Calculated properties

the gas-phase oxidative addition Mo(CO)5 + GeH4 → MoH(GeH3)(CO)5 / r2SCAN-D4//ωB97X-D3(BJ) (remark: the same calculation in ωB97M-V missed its lab check on transition metals' reaction enthalpies; a species has a lower, rearranged form) / reaction enthalpy at 298 K -30.2 kJ/mol
gas-phase ligand exchange Sc(N(CH$_{3}$)$_{2}$)3 + BH$_{3}$ → ScH(N(CH$_{3}$)$_{2}$)2 + BH$_{2}$N(CH$_{3}$)$_{2}$ / PW6B95-D3(BJ)//ωB97X-D3(BJ) (remark: not checked against measurements) / reaction enthalpy at 298 K -71.8 kJ/mol
bimolecular gas-phase exchange SiH$_{2}$(CH$_{3}$)$_{2}$ + AlH$_{3}$ → SiH$_{3}$CH$_{3}$ + AlH$_{2}$(CH$_{3}$) / ωB97M-V//ωB97X-D3(BJ) (remark: not checked against measurements) / reaction enthalpy at 298 K -1.1 kJ/mol / Gibbs energy of reaction at 100 °C and 1 bar -8.9 kJ/mol / Gibbs energy of reaction at 200 °C and 1 bar -10.6 kJ/mol / Gibbs energy of reaction at 300 °C and 1 bar -12.3 kJ/mol / Gibbs energy of reaction at 400 °C and 1 bar -13.9 kJ/mol
formation of Rh(GeH$_{3}$)(CO)$_{4}$ from RhH(CO)$_{4}$ and GeH$_{2}$ via gas-phase insertion / CCSD(T)//ωB97X-D3(BJ) (remark: the same calculation in ωB97M-V missed its lab check on transition metals' reaction enthalpies) / reaction enthalpy at 298 K -218.9 kJ/mol